Computed values

Formula	System	Method	C–Cr–N angle [°]	Cyclopentadienyl–chromium–nitrogen angle [°]
gaseous CrCp(CO)2(NO)	name: dicarbonyl(cyclopentadienyl)(nitrosyl)chromium	ωB97X-D3(BJ)	94	127